Computed values

LaScO3 (space group P-6m2) was studied in r2SCAN+D3(BJ), where its frequency of the highest optical mode at Γ in the computed cell equals 662.2 cm^-1. LaZn3Al (space group I4mm, no. 107) was studied in rMS-RPBEl, where its formation enthalpy equals -0.38 eV/atom. Within PET-OMAD-S (machine-learned potential), CsNa2Bi (space group Pmmn, no. 59) (remark: without LO-TO splitting) is found to have an ω_max(Γ) of 176 cm^-1. Within HSE06, NbB3 (space group R-3m) is found to have a cell volume per atom of 9.8 Å^3/atom.